DFT results

With r2SCAN+U, we obtain for InPu2Br6 (space group P-31m) a net magnetic moment μ of 1.2 μ_B/atom.
Calculations on BaSr<sub>2</sub>MnSe<sub>4</sub> (space group Cmcm) with r2SCAN+rVV10 yield a net magnetic moment μ of 0.0 μ_B/atom.
Calculations on C10H6Br2Cl2CuI2N2 (space group C2/c) with r2SCAN+rVV10 yield a net magnetic moment μ of 0.0 μ_B/atom.
With r2SCAN+U, we obtain for SrV2O(PO4)2 (space group Pnma) a net magnetic moment μ of 0.3 μ_B/atom.
Calculations on LiEuLuS<sub>3</sub> (space group C2/m) with r²SCAN yield a net magnetic moment μ of 0.0 μ_B/atom.
With r²SCAN, we obtain for La<sub>2</sub>Zn (space group P4/mmm) a net magnetic moment μ of 0.0 μ_B/atom.
Calculations on Rb<sub>3</sub>Ce<sub>3</sub>ThSe<sub>8</sub> (space group R-3m) with r2SCAN+rVV10 yield a net magnetic moment μ of 0.1 μ_B/atom.
With r²SCAN, we obtain for FeIrAl<sub>2</sub> (space group I4/mmm) a net magnetic moment μ of 0.2 μ_B/atom.